First-principles data

| Compound | Symmetry | System | Functional | Result |
|---|---|---|---|---|
| Sc4AsSbBi2 | #10 | V(Sc)^0 (next to 2 As, 3 Bi and 1 Sb), 32-atom supercell | HISS | density of states N(E) averaged over approximately E_F ± 0.4 eV 0.202 states/eV per atom |
| Pt2Si3 | P63/mmc | Ni substituting for Si (4-fold site), 1 in 18 | hybrid DFT (HSE06) | density of states N(E) averaged over approximately E_F ± 0.4 eV 0.243 states/eV per atom |
| TaW3Se5Te3 | #156 | As(Se) (site 1 of 5), 1 of 15 replaced | DFT (r2SCAN) | density of states N(E) averaged over approximately E_F ± 0.4 eV 0.334 states/eV per atom |
| UBC | #63 | H(i)^0, 24-atom supercell | hybrid DFT (HSE06) | density of states N(E) averaged over approximately E_F ± 0.4 eV 0.633 states/eV per atom |
| Ti2IrSi2 | #127 | Au(Ir), 1 of 8 replaced | BLYP | density of states N(E) averaged over approximately E_F ± 0.4 eV 0.572 states/eV per atom |
| Sc3O | #182 | N(i)^0, 24-atom supercell | HSE03 | density of states N(E) averaged over approximately E_F ± 0.4 eV 0.863 states/eV per atom |
| HfTa5C5 | #12 | - | DFT (r2SCAN) | density of states N(E) averaged over approximately E_F ± 0.4 eV 0.306 states/eV per atom |
| Ba2MgCu2 | #127 | Mn(Cu), dopant: Mn, 25% | hybrid DFT (HSE06) | density of states N(E) averaged over approximately E_F ± 0.4 eV 0.656 states/eV per atom; DOS spin polarization near E_F -5.91 %; total magnetization of the cell 4.975 μ_B; largest local spin magnetic moment μ_spin 4.712 μ_B |
| YRh2GaSi | #129 | Ga(i)^0, 30-atom supercell | HISS | density of states N(E) averaged over approximately E_F ± 0.4 eV 0.272 states/eV per atom |
| half-Heusler MgNiSb | #216 | Cd(Mg), dopant: Cd, 12.5% | DFT (LDA) | density of states N(E) averaged over approximately E_F ± 0.4 eV 0.472 states/eV per atom |
| Be17Ta2 | #166 | B(i)^0, 38-atom supercell | revTPSS | density of states N(E) averaged over approximately E_F ± 0.4 eV 0.172 states/eV per atom |
| MgZnGa6 | #123 | V(Ga)^0 (next to 8 Ga and 4 Mg), 32-atom supercell | HSEsol | density of states N(E) averaged over approximately E_F ± 0.4 eV 0.339 states/eV per atom |
| rutile-type IrO2 | - | Co(Ir), dopant: Co, 25% | DFT-PBEsol | density of states N(E) averaged over approximately E_F ± 0.4 eV 0.534 states/eV per atom |
| Hf2TiSiGe | Pmc21 | - | hybrid DFT (HSE06) | density of states N(E) averaged over approximately E_F ± 0.4 eV 0.558 states/eV per atom; mixing enthalpy with respect to P4/mbm Hf2TiSi2 and P4/mbm Hf2TiGe2 1.110 meV/atom |
| Nb2CrMo3 | #166 | - | hybrid DFT (HSE06) | density of states N(E) averaged over approximately E_F ± 0.4 eV 0.698 states/eV per atom; mixing enthalpy with respect to Fd-3m NbCr2 and Fd-3m NbMo2 7.303 meV/atom |
| Fe2Pt | #141 | - | EV93 | density of states N(E) averaged over approximately E_F ± 0.4 eV 0.877 states/eV per atom; DOS spin polarization near E_F -55.41 %; largest local spin magnetic moment μ_spin 2.834 μ_B |
| Sr2MgIr3Sb4 | #21 | Ru(Ir) (4-fold site), 1 of 9 replaced | r²SCAN+rVV10 | density of states N(E) averaged over approximately E_F ± 0.4 eV 0.506 states/eV per atom |
| LaAg6Al2 | #123 | Ge(Al), 1 of 8 replaced | DFT (r2SCAN) | density of states N(E) averaged over approximately E_F ± 0.4 eV 0.387 states/eV per atom |
| ZrTi2TaN4 | #10 | vanadium-on-tantalum substitution, 1 of 4 replaced | DFT-PBEsol | density of states N(E) averaged over approximately E_F ± 0.4 eV 0.422 states/eV per atom; largest local spin magnetic moment μ_spin 0.000 μ_B |
| Ca6GaAu7 | #146 | near pair | DFT-PBEsol | density of states N(E) averaged over approximately E_F ± 0.4 eV 0.458 states/eV per atom |
| NbPdCu4 | #216 | - | optB88-vdW | density of states N(E) averaged over approximately E_F ± 0.4 eV 0.554 states/eV per atom |
| Hf6ZrCN6 | #160 | - | DFT-PBEsol | density of states N(E) averaged over approximately E_F ± 0.4 eV 0.272 states/eV per atom |
| YMo2Si2C | #123 | Y(i)^0, 48-atom supercell | DFT (LDA) | density of states N(E) averaged over approximately E_F ± 0.4 eV 0.547 states/eV per atom |
| ScHf2Al9 | #123 | B(i)^0, 24-atom supercell | HSE03 | density of states N(E) averaged over approximately E_F ± 0.4 eV 0.325 states/eV per atom |